Task: estimate the transition-state theory on r2SCAN+rVV10 result for the reaction Hf-O + H2O → Hf-OH + H-O of one molecule with one Hf-O bond in vitreous HfO2 (at one 1.92 Å bond picked for a low transition state and for a low product, with the attacked Hf bonded to 7 O, and the leaving O to 2 Hf at an angle of 113° to the bond) (remark: not checked against measurements; a learned potential made the glass; other bonds change too; the attacked bond doesn't fully break; no tunnelling or back reaction).
Answer: common logarithm of the preexponential factor A in s⁻¹ (T = 25 °C, zero-point contribution included) 14.6, common logarithm of the preexponential factor A in s⁻¹ (T = 400 °C, zero-point contribution included) 13.7 and common logarithm of the preexponential factor A in s⁻¹ (T = 900 °C, zero-point contribution included) 13.4